First-principles data

BaMn2O3 in Immm, No. 71 by r2SCAN → smallest cell that fits Ni(001) within 2% 42 Å², strain at the best simple match to Ni(001) 10.9 %